DFT results

When H⁺ release by C₆H₁₉N₄⁺ in water to form its conjugate base C₆H₁₈N₄ (ligand, in any protonation state: triethylenetetramine) is calculated with ωB97M-V/SMD//B3LYP-D4 with no outer waters and a literature proton hydration energy (remark: this method missed its lab check; the method's mean absolute error on like measurements is 3.0 log units), the pKa at 25 °C is 9.0 and the standard Gibbs energy of reaction at 25 °C is 51.6 kJ/mol.
When the reaction C4H7O* → C3H7* + CO* at a full inhibitor layer of butanoic acid (bound by nPrCOOH → C4H7O* + O* + ½ H2; 3.9 per nm²) on clean Mo(110) surface (slab cell with a surface area of 1.54 nm²) is calculated with transition-state theory on rev-vdW-DF2//r2SCAN+rVV10 (remark: r2SCAN+rVV10 missed its lab check on layers' densities and losses; faster ways of decomposing weren't searched; the product can fall back, so it assumes a further step that takes 1 s; the products may lie far above their lowest places), the log10 of the net rate per site in s⁻¹, ignoring competing reactions (150 °C) is -16.1, the log10 of the net rate per site in s⁻¹, ignoring competing reactions (250 °C) is -13.0, the log10 of the net rate per site in s⁻¹, ignoring competing reactions (350 °C) is -10.9 and the log10 of the net rate per site in s⁻¹, ignoring competing reactions (450 °C) is -9.4.
When the gas-phase dissociation NH2Br → NH2 + Br is calculated with CCSD(T)//ωB97X-D3(BJ) (remark: not checked against measurements), the bond dissociation energy at 0 K is 2.11 eV.
When ZrO₂ in the tetragonal P42/nmc structure with Be replacing 3.12% of the cations, charge-balanced by vacancies on 1.56% of the O sites (cell and ions relaxed to zero stress, single Zr₃₁BeO₆₃ SQS cell) is calculated with r2SCAN meta-GGA (remark: the same calculation in r2SCAN+rVV10 missed its lab check), the energy relative to the polar Pca21 phase is 0.2 meV per formula unit.
We ran r2SCAN meta-GGA on gallium-doped wurtzite Al₀.₇₅Sc₀.₂₅N (8.33% of cation sites) ((0001) film, biaxial strain ε = +1%, one quasi-random cation arrangement in an Al₃₂Sc₁₂Ga₄N₄₈ cell) (remark: not checked against measurements) and found that its longitudinal sound speed along c at open circuit is 8.92 km/s.
We ran HSE06 hybrid DFT on the Oᵢ–Ti_Hf center in monoclinic hafnia (P2₁/c) (lowest-energy structure taken separately for each charge) (remark: not checked against measurements) and found that its transition level above valence band (0/-2) is 2.39 eV, its pressure coefficient of the transition level's height above the valence band (0/-2) is -2 meV/GPa and its pressure coefficient of the transition level's depth below the conduction band (0/-2) is 3 meV/GPa.
When interstitial H (charge 0; with a neutral H atom or a hole on O) in amorphous oxide of Ga and Zn in the atomic ratio 2:1 is calculated with r2SCAN meta-GGA (remark: not checked against measurements; a learned potential made the glass; such forms are almost never the stable ones; some sites aren't minima in HSE06), the standard deviation of the whole ESR pattern from In, Ga and H hyperfine splittings (mean over 4 sites) is 14.7 mT, the standard deviation of the whole ESR pattern from In, Ga and H hyperfine splittings (lowest of 4 sites) is 7.9 mT, the standard deviation of the whole ESR pattern from In, Ga and H hyperfine splittings (highest of 4 sites) is 17.3 mT and the scatter (1σ) of the standard deviation of the whole ESR pattern from In, Ga and H hyperfine splittings (over 4 sites) is 4.6 mT.
When the sublimation 1/2 Ru2(C5H4Me)2(CO)4(s) → RuC8H7O2(g) (molecular solid, P21/c, 2 f.u. per primitive cell) is calculated with r2SCAN+rVV10//rev-vdW-DF2 (remark: the same calculation in rev-vdW-DF2 missed its lab check on differences between like compounds), the static sublimation energy (no vibrations) is 197.3 kJ/mol and the sublimation enthalpy at 298 K (estimated as the static energy minus 2RT) is 192.3 kJ/mol.
We ran binary-encounter-Bethe (BEB) theory on Hartree-Fock orbitals with an ωB97M-V threshold on gaseous SnMe3(dmp) (name: (3-dimethylaminopropyl)trimethyltin) (remark: not checked against measurements) and found that its peak total electron-impact ionization cross section is 28.4 Å² and its electron energy at the peak of the ionization cross section is 72 eV.
We ran rev-vdW-DF2 on CuCl adsorbed on Al-terminated θ-CuAl2(001) precovered with 15.7 Al per nm² (1.46 nm² cell) (remark: the surface itself rearranges; an adsorbed state may be short-lived; it may split as it lands) and found that its shortest bond from adsorbate Cu to surface Al is 2.43 Å, its shortest bond from adsorbate Cl to surface Al is 2.27 Å and its Cu-Cl bond length within the adsorbate is 2.47 Å.
When the aqueous reaction HF + In(OH)2(OInF(OH)(H2O))(H2O) → InF2(OH)(H2O) + In(OH)3(H2O) (undissociated molecules at 1 mol/L in pure water, no explicit solvent) is calculated with PBE0-D3(BJ)/SMD//B3LYP-D4 (remark: checked against only a few measurements; the continuum hydrates HF too weakly), the Gibbs energy of reaction at 25 °C is 4.0 kJ/mol.
When monoclinic P21/c ZrO₂ doped with 6.25% Ce on the cation sites (epitaxially strained to the (111) plane of the polar phase at +3% biaxial strain, in its own lowest-energy orientation, single Zr₃₀Ce₂O₆₄ SQS) is calculated with r2SCAN+rVV10, the density is 6.013 g/cm³ and the effective polar phonon frequency is 326 cm-1.
When Ga₂PdLi (Fm-3m) (crystal structure from r2SCAN) is calculated with LAK + Boltzmann transport with a constant relaxation time (remark: the same calculation in r2SCAN missed its lab check on Hall coefficients for a constant mean free path), the ordinary weak-field Hall coefficient at 295 K (negative if electron-like) is 1.46 ×10⁻¹⁰ m³/C.
When the reaction Si2H6(g) → SiH3* + SiH3* (dissociative adsorption) at the two atoms of one dimer (bare Si and bare Si) on H-covered silicon (001) surface with 2×1 periodicity, apart from the reaction site, containing one Ge atom in the nearest like top-layer site not bonded to the reaction site (lateral cell area of 2.36 nm²) is calculated with transition-state theory on rev-vdW-DF2//r2SCAN+rVV10 (remark: r2SCAN+rVV10 missed its lab check on barriers), the log10 of the rate constant of crossing the barrier in s⁻¹ (from the adsorbed state, 800 °C) is 10.0 and the log10 of the rate constant of crossing the barrier in s⁻¹ (from the adsorbed state, 1000 °C) is 10.3.
We ran B3LYP-D4/C-PCM on the third transition state in the aqueous cleavage of the Ti-O bond of Ti(OH)3-OTi(OH)3 (a cluster model of TiO2) by H2O2 (keeping its O-O bond) (3 further explicit waters, etchant at 1 mol/L, a path on which the metal first binds the new group; at this point: Ti-O forms and H transfer) and found that its Ti-O distance (bond to the leaving group) is 1.902 Å, its magnitude of the imaginary frequency is 204 cm-1, its Ti-O distance (forming bond) is 1.986 Å and its angle between the forming bond and the bond to the leaving group is 134 degrees.
When the reaction O-[C4H12NSi]* + Ru(EtCp)2 → O-Ru(EtCp)* + [C4H12NSi]EtCp* (Ru(EtCp)2 = bis(ethylcyclopentadienyl)ruthenium) at a full inhibitor layer of bis(dimethylamino)dimethylsilane (bound by SiMe2(NMe2)2 + H* → SiC4H12N* + C2H7N; 2.3 per nm²), less one molecule per cell, on hydroxylated m-ZrO₂(-111) with 4.5 bridging OH/nm² (slab cell with a surface area of 1.33 nm²) is calculated with HSE06-D3(BJ)//r2SCAN+rVV10 (remark: not checked against measurements; from a constrained structure, not a true saddle), the transition-state energy (relative to the separated reactants) is 5.93 eV and the activation barrier (from the adsorbed state) is 7.28 eV.